DFT results

Task: estimate the HSE result for a Ca-on-Hf substitution complexed with a Ti-on-Hf substitution in monoclinic hafnium oxide (charge -1, spin 1/2, about C1 symmetry, nucleus: Hf with 7 O at 1.98 to 2.30 Å, 2.18 Å from the atom with the most spin) (remark: this charge is never the stable one; the isotropic part lacks core polarization).
Answer: ¹⁷⁷Hf HFC principal value A_ii (lowest in magnitude) -19.3 MHz, ¹⁷⁷Hf HFC principal value A_ii (second largest in magnitude) -20.7 MHz and largest-magnitude principal value of the ¹⁷⁷Hf hyperfine tensor -22.1 MHz